Calculations on tantalum metal in No. 229 (-1.2% uniaxial strain along [111]) with r²SCAN+SOC yield a density of states within about 0.2 eV of the Fermi level of 1.307 states/eV per atom, a mean Fermi velocity of 5.936 10⁵ m/s, a Drude plasma energy (mean over directions) of 8.722 eV, a Drude plasma energy (in the basal plane) of 8.711 eV, a Drude plasma energy (along c) of 8.744 eV and a resistivity times mean free path, ρλ (mean over directions) of 4.344 10⁻¹⁶ Ω m². In experiments on unstrained Ta (Im-3m), the plasma energy is 6.2 eV.
Calculations on Mo2Si2C in P63/mmc with r²SCAN+rVV10+SOC yield a density of states within about 0.2 eV of the Fermi level of 0.442 states/eV per atom.
With DFT-PBEsol, we obtain for W2RhAl in I4/mmm (on the lattice of W2RhCo) a density of states within about 0.2 eV of the Fermi level of 0.683 states/eV per atom, a mean Fermi velocity of 4.252 10⁵ m/s, a Drude plasma energy (mean over directions) of 5.289 eV, a Drude plasma energy (in the basal plane) of 5.842 eV, a Drude plasma energy (along c) of 3.959 eV and a resistivity times mean free path, ρλ (mean over directions) of 8.995 10⁻¹⁶ Ω m².
With BEEF-vdW, we obtain for CuInSb in No. 216 (remark: doubtful) a density of states within about 0.2 eV of the Fermi level of 0.474 states/eV per atom and a mean Fermi velocity of 9.292 10⁵ m/s.
Calculations on Pd2WTi3 in No. 65 (at 3 GPa) with WC yield a density of states within about 0.2 eV of the Fermi level of 0.948 states/eV per atom.
Calculations on Zn3NiIr2Ti3 in No. 189 with optPBE-vdW (remark: doubtful: the average over energy may be far from the value at the Fermi level itself, and can even change the other way) yield a density of states within about 0.2 eV of the Fermi level of 0.798 states/eV per atom.
With DFT-PBEsol, we obtain for In2Mg6N in No. 123 (remark: doubtful: the average over energy may be far from the value at the Fermi level itself, and can even change the other way) a density of states within about 0.2 eV of the Fermi level of 0.327 states/eV per atom.
Calculations on HfAlSe in P4/nmm (on the lattice of HfGaSe) with optB86b-vdW yield a density of states within about 0.2 eV of the Fermi level of 0.446 states/eV per atom.
Calculations on SnPbGe2Te6 in P312 (+0.5% biaxial strain in the (0001) plane) with r²SCAN+SOC yield a density of states within about 0.2 eV of the Fermi level of 0.302 states/eV per atom.
With r²SCAN+SOC, we obtain for WNbTi2N2 in No. 99 a density of states within about 0.2 eV of the Fermi level of 0.852 states/eV per atom.
With hybrid DFT (HSE06), we obtain for ScNiCuZn in F-43m a density of states within about 0.2 eV of the Fermi level of 0.461 states/eV per atom and a mean Fermi velocity of 6.707 10⁵ m/s.
With LDA+SOC, we obtain for MoPt3 in I4/mmm a density of states within about 0.2 eV of the Fermi level of 0.800 states/eV per atom.
Calculations on PtLuP in No. 187 with hybrid DFT (HSE06) yield a density of states within about 0.2 eV of the Fermi level of 0.285 states/eV per atom and a mean Fermi velocity of 7.294 10⁵ m/s.
With HISS, we obtain for Sr4Au2N in I4/mmm a density of states within about 0.2 eV of the Fermi level of 0.365 states/eV per atom.
With DFT (r2SCAN), we obtain for TaNb2MoP4 in P3m1 (on the lattice of TaW2MoP4) a density of states within about 0.2 eV of the Fermi level of 0.300 states/eV per atom.
Calculations on TaBe2 in No. 191 (on the lattice of Be2Zr) with DFT (r2SCAN) yield a density of states within about 0.2 eV of the Fermi level of 0.373 states/eV per atom, a mean Fermi velocity of 5.276 10⁵ m/s, a Drude plasma energy (mean over directions) of 4.655 eV, a Drude plasma energy (in the basal plane) of 3.683 eV, a Drude plasma energy (along c) of 6.155 eV and a resistivity times mean free path, ρλ (mean over directions) of 12.94 10⁻¹⁶ Ω m².
With r²SCAN+SOC, we obtain for Ta3MgC in No. 221 a density of states within about 0.2 eV of the Fermi level of 0.891 states/eV per atom.
Calculations on Zn2PdBa in No. 166 (+3.6% biaxial strain in the (0001) plane) with r²SCAN+SOC yield a density of states within about 0.2 eV of the Fermi level of 0.507 states/eV per atom, a mean Fermi velocity of 5.606 10⁵ m/s, an energy relative to the unstrained cell of 26.45 meV/atom and a mean in-plane stress, positive in tension of 4.657 GPa.
With OFR2, we obtain for SnZrTe in No. 129 (remark: doubtful) a density of states within about 0.2 eV of the Fermi level of 0.202 states/eV per atom.
With mBEEF, we obtain for Sc2SnP in Cmcm a density of states within about 0.2 eV of the Fermi level of 0.382 states/eV per atom.
Calculations on Rb2MoCl4Br2 in I4/mmm with BEEF-vdW yield a density of states within about 0.2 eV of the Fermi level of 0.687 states/eV per atom, a spin polarisation near the Fermi level of 100 % and a largest spin moment on one atom of 1.718 μB.
With WC, we obtain for RuNb3 in No. 223 a density of states within about 0.2 eV of the Fermi level of 0.729 states/eV per atom and an energy relative to the P4/mmm structure of 6.47 meV/atom.
Calculations on ordered SrZn0.5Cd1.5PbSi in No. 5 with hybrid DFT (HSE06) yield a density of states within about 0.2 eV of the Fermi level of 0.353 states/eV per atom.
Calculations on Cu3RhAl4 in Cmmm with HISS yield a density of states within about 0.2 eV of the Fermi level of 0.153 states/eV per atom.
With DFT (r2SCAN), we obtain for AuCuY2 in No. 225 a density of states within about 0.2 eV of the Fermi level of 0.527 states/eV per atom, a mean Fermi velocity of 4.942 10⁵ m/s, a shear modulus (Hill average) of 35.04 GPa, a Young's modulus (Hill average) of 92.58 GPa, an elastic constant C11 of 131.0 GPa and an elastic constant C12 of 63.74 GPa.
Calculations on L12 Ni3Au with r²SCAN+SOC yield a density of states within about 0.2 eV of the Fermi level of 1.383 states/eV per atom, a largest spin moment on one atom of 0.667 μB and a largest orbital moment on one atom, in size of 0.039 μB.
Calculations on RuTi4 in No. 87 with WC yield a density of states within about 0.2 eV of the Fermi level of 1.358 states/eV per atom.
Calculations on tin ditelluride in No. 139 with r²SCAN+rVV10 yield a density of states within about 0.2 eV of the Fermi level of 0.468 states/eV per atom.
Calculations on Ni2ScSi in No. 194 with hybrid DFT (HSE06) yield a density of states within about 0.2 eV of the Fermi level of 0.382 states/eV per atom.
Calculations on Hf3Co2In3 in P-62m with DFT (LDA) yield a density of states within about 0.2 eV of the Fermi level of 0.513 states/eV per atom.
With rMS-RPBEl, we obtain for WMnNiAl in F-43m (+1.5% shear strain between [001] and [110]) a density of states within about 0.2 eV of the Fermi level of 1.048 states/eV per atom, a mean Fermi velocity of 2.726 10⁵ m/s, an energy relative to the unstrained cell of 1.169 meV/atom and a shear stress of 1.938 GPa.
Calculations on Ge2Sc2Se5 in No. 160 with r²SCAN+rVV10 yield a density of states within about 0.2 eV of the Fermi level of 0.179 states/eV per atom, a shear modulus (Hill average) of 20.30 GPa, a Young's modulus (Hill average) of 50.33 GPa, an elastic constant C11 of 94.32 GPa, an elastic constant C12 of 26.99 GPa and an elastic constant C13 of 14.95 GPa.